First-principles data

Q: What does HSE06 ΔSCF on r2SCAN+rVV10 geometries give for a C atom (in C6H18HfN3; bonded to 3 H and N; C-N 1.45 Å; one of 5 alike) of the adsorbed product of the step O-H* + Hf(NMe2)4 → O-Hf(NMe2)3* + HNMe2 on amorphous InGaZnO4 with 6.9 OH per nm² (coverage 0.86 per nm²) (remark: its lab check passed, but had no case like this; one small patch, and a learned potential made the glass; the surface is metastable, as it has a lower form; the product may have lower forms)?
A: The carbon 1s ionisation energy referred to the adsorbate-free surface's vacuum level after calibration against a single measured line is 290.06 eV.